Calculated properties

Mo$_{5}$Si$_{3}$ (pentamolybdenum trisilicide) (space group I4/mcm), N interstitial ($\mathrm{N_{i}}$) / RPBE (remark: not checked against measurements) / defect formation energy relative to the lowest-energy N site at the Mo-rich limit where a native defect becomes spontaneous 0.35 eV / defect formation energy relative to the lowest-energy N site at the Si-rich limit where a native defect becomes spontaneous 0.35 eV / defect formation energy relative to the lowest-energy N site, with chemical potentials halfway between their extremes 0.00 eV
W-substituted InGaZnO$_{4}$ (R3m, 25% of the In sublattice, 3.1×10²¹ cm⁻³), crystal with separate Ga and Zn layers, neutral dopants in a periodic supercell, undoped r2SCAN lattice parameters, without SOC / HSE06 on r2SCAN geometries (remark: not checked against measurements; dopant states pin the Fermi level, so the carrier count is an estimate) / Fermi level relative to the conduction band minimum 0.198 eV